{"formula": "orthorhombic W2Ta3", "sg": "Fmmm", "case": "under uniaxial strain of -3% in the [100] direction", "xc": "DFT (LDA)", "mean density of states in a window of roughly ±0.2 eV centred on EF [states/eV per atom]": 0.818}
{"formula": "HfSiO4", "sg": "P-3m1", "xc": "DFT-PBE", "calculated lowest direct band-gap energy E_dir [eV]": 3.917}